Calculated properties

* the reaction N2H4* → 2 NH2* on Mo(110) precovered with 3.6 PF3 per nm², 1.12 nm² cell: harmonic transition-state theory on RPBE//rev-vdW-DF2 (remark: any barrier to entering the layer is left out) log10 of the reactive uptake coefficient at 300 °C, excluding site blocking by the layer 0.0
* *RhCl(PF3)2 → *Rh(PF3)2 + *Cl on CH3*-precovered Rh(211), 7.9 CH3* nm⁻², lateral cell area: 1.78 nm²: harmonic transition-state theory on optB88-vdW//rev-vdW-DF2 (remark: the same calculation in rev-vdW-DF2 missed its lab check on clean surfaces' barriers; the barrier may be too high, as the path starts above the reactants' lowest state; the saddle has no imaginary mode on a rigid slab; the layer rearranges into a higher form than its reference, and a lower one may exist; the search may have missed a lower arrangement of the layer; may be too fast, as any rise to the separated fragments isn't counted) log10 of the reactive uptake coefficient at 300 °C, excluding site blocking by the layer -5.8
* *CH3OH → *CH3O + *H on C2H5*-precovered Ru(10-15), 5.9 C2H5* nm⁻², lateral cell area: 1.35 nm²: harmonic transition-state theory on RPBE//rev-vdW-DF2 (remark: the layer has a lower arrangement that the search missed; the search may have missed a lower arrangement of the layer; any barrier to entering the layer is left out) log10 of the reactive uptake coefficient at 300 °C, excluding site blocking by the layer -16.1
* the reaction HCOOH* → HCOO* + H* on Ir(211) precovered with 1.6 acac per nm², 1.82 nm² cell, acac: acetylacetonate: harmonic transition-state theory on RPBE//rev-vdW-DF2 (remark: the layer has a lower arrangement that the search missed; counts from the reactant's rearranged layer; the top may be too high, as its layer is in a higher form than the reactant's; the search may have missed a lower arrangement of the layer; any barrier to entering the layer is left out) log10 of the reactive uptake coefficient at 300 °C, excluding site blocking by the layer -2.2
* SiH2I2* → SiH2I* + I* over Si-terminated tetragonal MoSi2(112) in the presence of 4.0 PF3 per nm², lateral cell area: 1.24 nm²: harmonic transition-state theory on rev-vdW-DF2 (remark: this method missed its lab check on clean surfaces' barriers; the layer has a lower arrangement that the search missed; the surface itself rearranges; counts from the reactant's rearranged layer; the top may be too high, as its layer is in a higher form than the reactant's; the search may have missed a lower arrangement of the layer; any barrier to entering the layer is left out; only an estimate, as no saddle converged) log10 of the reactive uptake coefficient at 300 °C, excluding site blocking by the layer -4.0
* dissociation of adsorbed W(CH3)6 into adsorbed W(CH3)5 and CH3 on the Si-terminated (112) surface of tetragonal WSi2 carrying 3.2 N(CH3)2 per nm², lateral cell area: 1.24 nm²: harmonic transition-state theory on RPBE//rev-vdW-DF2 (remark: may be too fast, as any rise to the separated fragments isn't counted) log10 of the reactive uptake coefficient at 300 °C, excluding site blocking by the layer -15.3
* the reaction Si3H8* → SiH3SiHSiH3* + H* on Si-terminated NbSi2(10-12) precovered with 7.8 CH3O per nm², 1.53 nm² cell: harmonic transition-state theory on optB88-vdW//rev-vdW-DF2 (remark: the same calculation in rev-vdW-DF2 missed its lab check on clean surfaces' barriers; the surface itself rearranges; the barrier may be too low, as DFT didn't follow the whole path) log10 of the reactive uptake coefficient at 300 °C, excluding site blocking by the layer -16.7